When a surface Ru atom (bonded to 2 H and 9 Ru; level with the adsorbate-free surface's top heavy atom) beside the adsorbed product of the step SiH2* → SiH* + H* (earlier: SiH4 dissociates at its bond to H, then the fragment gives H to the face) on bare (0001)-oriented ruthenium surface (coverage 0.99 per nm²) is calculated with r2SCAN ΔSCF on r2SCAN+rVV10 geometries (remark: its lab check passed, but had no case like this; one H had left the Si atom beforehand, which the equation doesn't show; the product may have lower forms), the core-level Ru 3d5/2 binding energy (from the Fermi level, calibrated to one measured line) is 279.73 eV, the core-level Ru 3d5/2 binding-energy shift (relative to the substrate's own line) is -0.26 eV, the initial-state part of the Ru 3d5/2 shift (relative to the substrate's own line) is -0.20 eV and the final-state (screening) part of the Ru 3d5/2 shift (relative to the substrate's own line) is -0.06 eV.